Simulation summary

compound & case & functional & remark & binding energy relative to interstitial F 4.0 Å into amorphous HfO2, bound positive, Fermi level at the amorphous InGa3Zn2O8 valence band edge [eV] & E_b (positive if bound) vs. interstitial F 4.0 Å into amorphous HfO2, E_F at mid-gap of amorphous InGa3Zn2O8 [eV] & E_b(F) referenced to F interstitial 4.0 Å inside a-HfO2, bound > 0, E_F = E_C of a-InGa3Zn2O8 [eV] \\
\hline
O-deficient site (V_O) with added F close to the a-HfO2/a-InGa3Zn2O8 interface & depth in a-HfO2 = 5.8 Å, relative to interface 1 & DFT-r2SCAN & one site in one model; a lower structure may be missing; not checked against measurements & 0.26 & 1.33 & 1.33 \\